Calculated properties

We ran DFT-PBEsol on YSc₂InN₄ (I4/mmm) and found that its calculated energy gap is 0.61 eV. We ran DFT-PBEsol on barium dititanate (C2) (-3.6% (100) biaxial strain, out-of-plane dimension fixed) and found that its average distance from each atom to its closest neighbor is 1.937 Å, its d_min(Ti–first shell) is 1.721 Å and its largest Ti–ligand distance in the first coordination shell is 2.127 Å. We ran mBJ on t-zirconia (-2.4% equibiaxial strain in (110)) and found that its CBM effective mass is 0.96 mₑ. When Sn₂GeSi (Pmm2) (+2% (001) biaxial strain, out-of-plane dimension fixed) is calculated with DFT (LDA), the E(ε) − E(0) is 8.617 meV/atom and the mean in-plane stress (negative in compression) is 2.435 GPa.